Calculated properties

According to a collision-limit estimate on PBE0-D3(BJ), the gas-phase reaction ScCl3(PMe3) → ScCl3 + PMe3 (remark: not checked against measurements) has a log10 of an upper bound on the high-pressure rate constant in s⁻¹ (200 °C) of 0.7, a log10 of an upper bound on the high-pressure rate constant in s⁻¹ (300 °C) of 3.8 and a log10 of an upper bound on the high-pressure rate constant in s⁻¹ (400 °C) of 6.0.
According to a collision-limit estimate on CCSD(T)//PBE0-D3(BJ), the gas-phase reaction IrI4 → IrI3 + I (remark: not checked against measurements; a ground state's spin is unsure; the program warned about an electronic state) has a log10 of an upper bound on the high-pressure rate constant in s⁻¹ (200 °C) of -6.3, a log10 of an upper bound on the high-pressure rate constant in s⁻¹ (300 °C) of -2.3 and a log10 of an upper bound on the high-pressure rate constant in s⁻¹ (400 °C) of 0.5.
According to a collision-limit estimate on PBE0-D3(BJ), the gas-phase reaction Zr(OMe)3(SH) → Zr(OMe)3 + SH (remark: not checked against measurements) has a log10 of an upper bound on the high-pressure rate constant in s⁻¹ (200 °C) of -23.4, a log10 of an upper bound on the high-pressure rate constant in s⁻¹ (300 °C) of -16.1 and a log10 of an upper bound on the high-pressure rate constant in s⁻¹ (400 °C) of -11.0.
According to a collision-limit estimate on PBE0-D3(BJ), the gas-phase reaction GeMe(OMe)3 → Ge(OMe)3 + Me (remark: not checked against measurements) has a log10 of an upper bound on the high-pressure rate constant in s⁻¹ (200 °C) of -17.9, a log10 of an upper bound on the high-pressure rate constant in s⁻¹ (300 °C) of -11.6 and a log10 of an upper bound on the high-pressure rate constant in s⁻¹ (400 °C) of -7.2.
According to a collision-limit estimate on CCSD(T)//PBE0-D3(BJ), the gas-phase reaction NbF4(OMe) → NbF4 + OMe (remark: not checked against measurements) has a log10 of an upper bound on the high-pressure rate constant in s⁻¹ (200 °C) of -23.2, a log10 of an upper bound on the high-pressure rate constant in s⁻¹ (300 °C) of -15.8 and a log10 of an upper bound on the high-pressure rate constant in s⁻¹ (400 °C) of -10.5.
According to a collision-limit estimate on ωB97M-V//PBE0-D3(BJ), the gas-phase reaction WF5Cl → WF4Cl + F (remark: not checked against measurements) has a log10 of an upper bound on the high-pressure rate constant in s⁻¹ (200 °C) of -30.1, a log10 of an upper bound on the high-pressure rate constant in s⁻¹ (300 °C) of -21.7 and a log10 of an upper bound on the high-pressure rate constant in s⁻¹ (400 °C) of -15.8.